{"compound": "U2SiO8·2H2O", "space_group": "Fddd", "method": "r2SCAN", "energy spacing of the two uppermost valence bands [eV]": 0.15}
{"compound": "RhPTe", "space_group": "P2₁3", "method": "r2SCAN", "energy spacing of the two uppermost valence bands [eV]": 0.35}
{"compound": "AgIn₅Te₄Se₄", "space_group": "P-42m", "method": "r2SCAN+rVV10", "energy spacing of the two uppermost valence bands [eV]": 0.00}
{"compound": "CsH2F3", "space_group": "P212121", "method": "r2SCAN", "energy spacing of the two uppermost valence bands [eV]": 0.00}
{"compound": "Cs2RbScBi2", "space_group": "Ibam", "method": "r2SCAN+rVV10", "energy spacing of the two uppermost valence bands [eV]": 0.45}
{"compound": "Na₄MgGe₂Se₆", "space_group": "C2", "method": "r2SCAN", "energy spacing of the two uppermost valence bands [eV]": 0.14}
{"compound": "AgBi₅Nb₄O₁₈", "space_group": "Cm", "method": "r2SCAN", "energy spacing of the two uppermost valence bands [eV]": 0.11}
{"compound": "Ra₂PrBiO₆", "space_group": "R-3", "method": "r2SCAN", "energy spacing of the two uppermost valence bands [eV]": 0.00}
{"compound": "Fr₃OI", "space_group": "P6₃/mmc", "method": "r2SCAN+rVV10", "energy spacing of the two uppermost valence bands [eV]": 0.00}
{"compound": "KMg2Cd2As3", "space_group": "R-3m", "method": "r2SCAN+rVV10", "energy spacing of the two uppermost valence bands [eV]": 0.00}
{"compound": "LaNiBi", "space_group": "F-43m", "method": "r2SCAN", "energy spacing of the two uppermost valence bands [eV]": 0.00}
{"compound": "Cs3TmBi2Se6", "space_group": "C2/m", "method": "r2SCAN+rVV10", "energy spacing of the two uppermost valence bands [eV]": 0.18}
{"compound": "Pb₂PtF₈", "space_group": "C2/m", "method": "r2SCAN", "energy spacing of the two uppermost valence bands [eV]": 0.23}
{"compound": "C₁₄H₁₀AgN₅O₃S₂", "space_group": "P2/c", "method": "r2SCAN+rVV10", "energy spacing of the two uppermost valence bands [eV]": 0.00}
{"compound": "KPd₂O₃", "space_group": "R-3m", "method": "r2SCAN", "energy spacing of the two uppermost valence bands [eV]": 0.00}
{"compound": "BeSnAsP", "space_group": "Cc", "method": "r2SCAN", "energy spacing of the two uppermost valence bands [eV]": 0.02}